DFT results

amorphous form of InGaZnO₄, interstitial H (charge 0; as H on metal; nearest metals Zn at 1.9 Å, In at 2.7 Å, Ga at 2.9 Å, Ga at 3.2 Å and In at 3.2 Å) by LAK on r²SCAN geometries (remark: not checked against measurements; a learned potential made the glass; the structure isn't a minimum in HSE06; this form is never the stable one in HSE06) => standard deviation of the whole ESR pattern from In, Ga and H hyperfine splittings 21.5 mT, standard deviation of the whole ESR pattern from In, Ga and H hyperfine splittings (without the nucleus that adds most) 8.7 mT, participation ratio of the spin (as a share of a cell of about 170 atoms) 0.025